InGa3Se4 (Cm, #8), biaxially strained by -0.8% in the (100) plane by PET-MAD-S 1.6+D3(BJ) (machine-learned potential) -> average volume per atom 25.3 Å³/atom